When low cristobalite (SiO2) (+4.5% [001]/[110] shear strain) is calculated with PBEsol+D3, the hole effective mass (harmonic mean over directions) is 1.642 mₑ.
When C2H9N4O4As (Cc) is calculated with r2SCAN+rVV10 (remark: doubtful), the hole effective mass (harmonic mean over directions) is 4.156 mₑ.
When Pb2CdO3 (I4/mmm, #139) is calculated with vdW-DF-C09, the hole effective mass (harmonic mean over directions) is 0.468 mₑ, the elastic constant C11 is 146.1 GPa, the elastic constant C12 is 73.82 GPa, the elastic constant C13 is 42.91 GPa and the elastic constant C33 is 64.78 GPa.
We ran PBEsol on vacancy-ordered double perovskite Cs2PtCl6 and found that its hole effective mass (harmonic mean over directions) is 3.282 mₑ.
When Al7As4Sb3 (R3) (+2.4% uniaxial strain along [0001], other dimensions held) is calculated with LAK, the hole effective mass (harmonic mean over directions) is 0.261 mₑ.
We ran r2SCAN on AuP3O8 (C2/m, #12) (remark: doubtful: two programs disagree under PBEsol) and found that its hole effective mass (harmonic mean over directions) is 5.789 mₑ.
We ran PBEsol on Hg2Zn5S7 (I-4m2, #119) and found that its hole effective mass (harmonic mean over directions) is 0.344 mₑ.
We ran LDA on Pb2Sc2O5 (C2/m) and found that its hole effective mass (harmonic mean over directions) is 1.418 mₑ.
We ran PBEsol on In3GaAl2N6 (Cm, #8) and found that its hole effective mass (harmonic mean over directions) is 0.313 mₑ and its E − E(Pm order, 50% unlike pairs) is 0.827 meV atom⁻¹.
When Al3PSeS2 (Cm, #8) is calculated with rev-vdW-DF2, the hole effective mass (harmonic mean over directions) is 0.932 mₑ.
We ran r2SCAN+rVV10 on SnZn2SeS2 (C2/m, #12) (remark: doubtful: the gap is so narrow that the bands may be inverted) and found that its hole effective mass (harmonic mean over directions) is 0.571 mₑ.
When TiSn3S7Se (R3m, #160) (uniaxially strained by +2% along [0001], zero transverse strain) is calculated with PBEsol (remark: doubtful), the hole effective mass (harmonic mean over directions) is 0.865 mₑ.
When Na2AuGaF6 (C2/m, #12) is calculated with PBEsol (remark: doubtful), the hole effective mass (harmonic mean over directions) is 4.798 mₑ.
We ran PBEsol on Y3TaSe7 (Cmcm, #63) (remark: doubtful) and found that its hole effective mass (harmonic mean over directions) is 0.300 mₑ.
When Zn3P2O8 (Cmce, #64) is calculated with PBEsol, the hole effective mass (harmonic mean over directions) is 2.455 mₑ.
We ran LAK on Na4MgSi2Se6 (C2, #5) (remark: doubtful) and found that its hole effective mass (harmonic mean over directions) is 1.432 mₑ.
When RbAuF6 (R-3, #148) is calculated with PBEsol+D3(BJ), the hole effective mass (harmonic mean over directions) is 4.463 mₑ.
When Pb4MgSe3Te2 (R-3m, #166) is calculated with r2SCAN, the hole effective mass (harmonic mean over directions) is 0.168 mₑ.
We ran PBEsol on Ga4TiO8 (C2/m, #12) (under 4 GPa) and found that its hole effective mass (harmonic mean over directions) is 3.081 mₑ.
When C12H14N4O6Hg (P-1) is calculated with rVV10 (remark: doubtful), the hole effective mass (harmonic mean over directions) is 3.610 mₑ.
We ran HSE06 on Na2ThSb2 (P-3m1, #164) (remark: doubtful) and found that its hole effective mass (harmonic mean over directions) is 0.324 mₑ.
When Sn2Pt2S3Se5 (Pm, #6) is calculated with r2SCAN+rVV10 (remark: doubtful), the hole effective mass (harmonic mean over directions) is 1.216 mₑ.
We ran r2SCAN on Ag2ZnSiSeTe3 (Cm) (remark: doubtful) and found that its hole effective mass (harmonic mean over directions) is 0.537 mₑ.
When C4H12Br6O4Ta2 (P-1) (at 1.5 GPa) is calculated with LDA (remark: doubtful), the hole effective mass (harmonic mean over directions) is 3.314 mₑ.